Simulation summary

Compound  System  Theory  Remark  Energy relative to the monoclinic film [meV per formula unit]
ZrO2 + 6.25 at.% La (cation basis), orthorhombic Pbca, antipolar, with 1.56% of O sites empty to balance the dopant charge  in-plane lattice fixed to the polar phase's (111) plane at +3% biaxial strain, most stable orientation of this phase, one Zr30La2O63 special quasirandom structure  GGA-PBEsol  not checked against measurements  31.9